Relaxed structures from a DFT study of Ce in place of Zr at the 180° domain wall on (010) in polar orthorhombic (Pca21) ZrO2

They can include metastable forms and reference structures, such as a clean host or a free molecule. Learned potentials proposed many of the starting structures, and made any amorphous part.

The defect with the wall at one place (CeO112Zr55), relaxed in r2SCAN+rVV10:
168
Lattice="5.0826 5.2714 0 -5.0826 5.2714 0 0.0007 0.0002 35.3542" pbc="T T T"
O -1.229 1.375 0.224
O -3.77 6.529 0.224
O 1.312 6.529 0.225
O -1.229 6.646 0.224
Zr 0.072 2.81 1.16
Zr -2.47 5.094 1.16
Zr 2.613 5.094 1.16
Zr 0.071 8.081 1.16
O -3.117 3.306 2.128
O 1.965 3.306 2.129
O -0.576 4.598 2.128
O -0.576 9.869 2.128
O -0.564 1.962 2.9
O -3.105 5.942 2.899
O 1.977 5.943 2.899
O -0.564 7.233 2.899
Zr 0.093 0.168 3.862
Zr 0.093 5.44 3.862
Zr -2.448 7.736 3.862
Zr 2.635 7.736 3.862
O -1.177 3.869 4.833
O -3.718 4.035 4.832
O 1.364 4.036 4.833
O -1.177 9.141 4.832
O -1.177 1.23 5.238
O -1.177 6.502 5.238
O -3.718 6.675 5.238
O 1.364 6.675 5.237
Zr 0.087 2.8 6.205
Zr -2.455 5.105 6.205
Zr 2.628 5.105 6.206
Zr 0.087 8.071 6.205
O -3.143 3.328 7.195
O 1.939 3.328 7.196
O -0.603 4.577 7.196
O -0.602 9.849 7.195
O -0.6 1.944 7.92
O -3.142 5.962 7.919
O 1.941 5.962 7.919
O -0.601 7.215 7.919
Zr 0.087 0.164 8.904
Zr 0.087 5.435 8.906
Zr -2.454 7.74 8.905
Zr 2.629 7.742 8.905
O -1.18 3.862 9.886
O -3.721 4.043 9.882
O 1.362 4.043 9.884
O -1.18 9.134 9.882
O -1.179 1.226 10.277
O -1.179 6.496 10.277
O -3.72 6.679 10.279
O 1.363 6.68 10.278
Zr 0.085 2.797 11.253
Zr -2.46 5.107 11.255
Zr 2.628 5.106 11.253
Zr 0.084 8.073 11.252
O -3.148 3.327 12.243
O 1.935 3.328 12.242
O -0.611 4.572 12.248
O -0.601 9.854 12.238
O -0.604 1.941 12.966
O -3.148 5.955 12.973
O 1.929 5.964 12.965
O -0.613 7.209 12.957
Zr 0.08 5.443 13.943
Zr 0.076 0.157 13.964
Zr -2.467 7.739 13.952
Zr 2.628 7.74 13.951
O -1.189 3.87 14.939
O -3.725 4.029 14.947
O 1.346 4.038 14.923
O -1.195 9.133 14.894
O -1.176 6.511 15.328
O 3.894 6.502 15.32
O -3.722 6.67 15.344
O 1.362 6.686 15.33
Zr 0.09 2.816 16.303
Zr -2.433 5.101 16.297
Zr 2.587 5.111 16.296
Zr 0.075 8.066 16.298
O -0.682 9.831 17.199
O 1.914 3.348 17.323
O -0.58 4.613 17.285
O -3.226 3.423 17.391
O -0.658 1.997 17.993
O -2.99 6.034 18.015
O 1.962 5.983 18.038
O -0.538 7.27 18.072
Ce -4.933 5.383 18.979
Zr 0.102 5.439 19.037
Zr -2.414 7.773 19.048
Zr 2.631 7.741 19.065
O -1.138 3.878 20.007
O 1.391 4.054 20.026
O -3.643 3.984 20.117
O -1.177 9.081 20.113
O -1.141 6.489 20.426
O -3.654 6.7 20.449
O 1.376 6.653 20.43
O -1.187 1.295 20.485
Zr 0.112 2.806 21.41
Zr -2.396 5.105 21.439
Zr 2.654 5.105 21.426
Zr 0.125 8.044 21.447
O -3.081 3.306 22.42
O 1.98 3.32 22.401
O -0.544 4.595 22.386
O -0.541 9.868 22.39
O -0.545 1.967 23.167
O -3.097 5.942 23.161
O 1.973 5.945 23.158
O -0.572 7.222 23.166
Zr 0.089 0.173 24.122
Zr 0.09 5.441 24.138
Zr -2.463 7.732 24.128
Zr 2.637 7.727 24.137
O 1.327 3.894 25.075
O -1.211 4.01 25.071
O 1.329 9.163 25.075
O -1.214 9.278 25.066
O -1.182 1.251 25.517
O -1.185 6.526 25.516
O -3.726 6.647 25.515
O 1.355 6.642 25.514
Zr 0.053 8.081 26.449
Zr 0.054 2.807 26.454
Zr -2.489 5.094 26.451
Zr 2.598 5.09 26.453
O -1.846 3.301 27.416
O -4.388 4.599 27.419
O 0.696 4.597 27.419
O -1.845 8.573 27.417
O 0.684 1.96 28.194
O -1.859 5.94 28.194
O 3.225 5.94 28.194
O 0.684 7.232 28.191
Zr 0.028 0.167 29.155
Zr 0.028 5.439 29.153
Zr -2.513 7.734 29.154
Zr 2.569 7.734 29.153
O 1.296 3.873 30.116
O -1.245 4.028 30.115
O 3.838 4.028 30.116
O 1.296 9.145 30.116
O -1.246 1.393 30.534
O -3.787 6.509 30.534
O 1.295 6.51 30.533
O -1.246 6.664 30.534
Zr 0.025 2.804 31.492
Zr -2.515 5.098 31.491
Zr 2.567 5.098 31.492
Zr 0.026 8.076 31.492
O -1.864 3.305 32.456
O -4.405 4.598 32.456
O 0.677 4.598 32.456
O -1.864 8.577 32.457
O 0.685 1.965 33.232
O -1.856 5.939 33.232
O 3.227 5.939 33.232
O 0.685 7.236 33.232
Zr 0.041 0.174 34.194
Zr 0.041 5.446 34.194
Zr -2.5 7.729 34.194
Zr 2.583 7.729 34.194
O -1.2 3.893 35.133
O -3.741 4.011 35.133
O 1.341 4.01 35.133
O -1.2 9.165 35.134
